Calculated properties

We ran DFT-PBEsol on tetragonal Cd1 Ga1 O1 Y2 (space group #123) (remark: without LO-TO splitting) and found that its highest Γ-point phonon frequency is 404 cm⁻¹.
When tetragonal Co1 Cr4 Zr1 (space group #123) is calculated with SevenNet-l3i5 (machine-learned potential) (remark: without LO-TO splitting), the highest Γ-point phonon frequency is 339 cm⁻¹.
We ran DFT-PBEsol on H-type La₂Si₂O₇ (+1.5% [010] uniaxial strain) (remark: without LO-TO splitting) and found that its highest Γ-point phonon frequency is 1001 cm⁻¹.
When AgAu3Al4O8 (space group R-3m) is calculated with BLYP+D3(BJ) (remark: without LO-TO splitting), the highest Γ-point phonon frequency is 703 cm⁻¹.